First-principles data

Within optB88-vdW//r²SCAN+rVV10, the reaction [C4H12NSi]* + CoCp(CO)2 → [C4H12NSi]Co(C5H5)(CO)* + CO (CoCp(CO)2 = dicarbonyl(cyclopentadienyl)cobalt) at a full inhibitor layer of bis(dimethylamino)dimethylsilane (bound by SiMe2(NMe2)2 + H* → SiC4H12N* + C2H7N; 0.7 per nm²) on methylated amorphous SiO₂ with 2.8 Si-CH₃/nm² and 1.4 OH/nm² (model of SiOCH) (A = 1.45 nm² per cell) (remark: not checked against measurements; one patch of a glass that a learned potential made; the slab may have a lower form) is found to have a saddle-point energy relative to the isolated reactants of 1.09 eV, an activation energy Ea referenced to the adsorbed state of 1.83 eV, a ΔE, separated reactants → adsorbed products of 1.03 eV and a reaction energy including product desorption, relative to the separated reactants of 1.06 eV.